Calculated properties

Q: What does HISS give for a hexagonal Mg3RuRh2Sn3(10-10) slab (P-62m, #189) (19.5 Å film) (remark: doubtful: it includes the strain energy of another functional's geometry)?
A: The specific surface energy is 1.4 J m-2.

Q: What does PET-OMat-S (machine-learned potential) give for a hexagonal neptunium(III) bromide(0001) slab (P6_3/m, #176) (6.5 Å film)?
A: The specific surface energy is 0.3 J m-2.

Q: What does PET-OMat-S (machine-learned potential) give for a monoclinic WTi3Mo2C6(100) slab (C2/m, #12) (9.2 Å film)?
A: The specific surface energy is 2.7 J m-2.

Task: estimate the PET-OMat-S (machine-learned potential) result for a rhombohedral Co4Cu3(11-20) slab (R-3m, #166) (3.7 Å film).
Answer: specific surface energy 2.2 J m-2

Q: What does PET-OMat-S+D3(BJ) (machine-learned potential) give for a tetragonal Mg4MnSTe4(100) slab (I-4, #82) (14.7 Å film)?
A: The specific surface energy is 0.7 J m-2.

Task: estimate the r²SCAN+SOC result for a hexagonal TaW2MoN4(11-20) slab (P-6m2, #187) (7.1 Å film) (remark: doubtful: it includes the strain energy of another functional's geometry).
Answer: specific surface energy 2.7 J m-2

Q: What does r²SCAN+D3(BJ) give for a monoclinic Cs2NaVO4(010) slab (P2_1/m, #11) (12.3 Å film) (remark: doubtful: it includes the strain energy of another functional's geometry)?
A: The specific surface energy is 0.5 J m-2.

Q: What does PET-OMat-S (machine-learned potential) give for a tetragonal Rh2CoSn(100) slab (I4/mmm, #139) (8.0 Å film)?
A: The specific surface energy is 1.6 J m-2.

Task: estimate the r2SCAN result for a tetragonal BeAg2I4(101) slab (I-42m, #121) (5.6 Å film).
Answer: specific surface energy 0.1 J m-2

Q: What does r2SCAN give for a tetragonal Sc2Cu2In(100) slab (P4/mbm, #127) (7.1 Å film)?
A: The specific surface energy is 1.6 J m-2.

Task: estimate the HSE06 result for a tetragonal RuCo4Si5(101) slab (P4/mmm, #123) (11.1 Å film) (remark: doubtful: it includes the strain energy of another functional's geometry).
Answer: specific surface energy 0.8 J m-2

Task: estimate the PBEsol+D3(BJ) result for a hexagonal Ca3Sn(10-11) slab (P6_3/m, #176) (12.4 Å film) (remark: doubtful: it includes the strain energy of another functional's geometry).
Answer: specific surface energy 1.1 J m-2

Q: What does r²SCAN+SOC give for a monoclinic Pd2Au2AgCu2(001) slab (C2/m, #12) (11.8 Å film)?
A: The specific surface energy is 1.5 J m-2.

Q: What does r²SCAN+D3(BJ) give for a rhombohedral SrRhZnIn(11-20) slab (R3m, #160) (4.4 Å film)?
A: The specific surface energy is 1.0 J m-2.

Task: estimate the PBEsol result for the (010) surface of TiV4Cr (C2/m) (8.3 Å film).
Answer: specific surface energy 2.5 J m-2

Q: What does HSE06 give for a tetragonal La4In2O(100) slab (I4/mmm, #139) (12.2 Å film) (remark: doubtful: it includes the strain energy of another functional's geometry)?
A: The specific surface energy is 0.9 J m-2.

Q: What does MACE-MPA-0 (machine-learned potential) give for a monoclinic KTlO(010) slab (C2/m, #12) (5.4 Å film)?
A: The specific surface energy is 0.3 J m-2.

Q: What does PBEsol give for a triclinic NaIBr3(001) slab (P-1, #2) (16.1 Å film)?
A: The specific surface energy is 0.0 J m-2.

Q: What does PBEsol give for the (001) surface of CaO2 (Immm) (9.1 Å film)?
A: The specific surface energy is 0.7 J m-2.

Task: estimate the r2SCAN result for the (11-20) surface of Ti2CoAl (R3m) (8.5 Å film) (remark: doubtful).
Answer: specific surface energy 1.5 J m-2

Task: estimate the PBEsol result for the (11-20) surface of TaTiSi2 (R-3m) (5.4 Å film).
Answer: specific surface energy 2.1 J m-2

Task: estimate the SevenNet-l3i5 (machine-learned potential) result for the (010) surface of IrSi (P21/c) (20.5 Å film).
Answer: specific surface energy 1.3 J m-2

Q: What does rev-vdW-DF2 give for a trigonal Pd2Ga2Al(11-20) slab (P-3m1, #164) (8.4 Å film) (remark: doubtful: it includes the strain energy of another functional's geometry)?
A: The specific surface energy is 1.3 J m-2.

Task: estimate the r2SCAN result for a tetragonal Ni2AgAl3(110) slab (P4/mmm, #123) (10.2 Å film).
Answer: specific surface energy 1.5 J m-2

Q: What does r²SCAN+SOC give for a rhombohedral Zr2GaC(11-20) slab (R3m, #160) (8.2 Å film) (remark: doubtful: it includes the strain energy of another functional's geometry)?
A: The specific surface energy is 1.9 J m-2.

Task: estimate the HSEsol result for a hexagonal LaRhGe(11-20) slab (P6_3/mmc, #194) (6.4 Å film) (remark: doubtful: it includes the strain energy of another functional's geometry).
Answer: specific surface energy 1.5 J m-2

Q: What does r2SCAN give for a tetragonal CoPt4(110) slab (I4/m, #87) (12.9 Å film) (remark: doubtful: it includes the strain energy of another functional's geometry)?
A: The specific surface energy is 2.2 J m-2.

Task: estimate the r²SCAN+SOC result for a rhombohedral CdSnAsSb(11-20) slab (R3m, #160) (6.7 Å film) (remark: doubtful: it includes the strain energy of another functional's geometry).
Answer: specific surface energy 0.5 J m-2

Q: What does r2SCAN give for a monoclinic La6CO5(010) slab (C2/m, #12) (5.5 Å film)?
A: The specific surface energy is 1.2 J m-2.

Task: estimate the HSE06 result for a monoclinic TiNb4(001) slab (C2/m, #12) (8.3 Å film) (remark: doubtful: it includes the strain energy of another functional's geometry).
Answer: specific surface energy 2.6 J m-2

Task: estimate the PBEsol result for a monoclinic Zr2Ti3Ni2(110) slab (C2/m, #12) (14.3 Å film).
Answer: specific surface energy 2.3 J m-2

Task: estimate the r2SCAN result for a tetragonal CaFeSn3(100) slab (I4mm, #107) (9.4 Å film) (remark: doubtful: it includes the strain energy of another functional's geometry).
Answer: specific surface energy 0.6 J m-2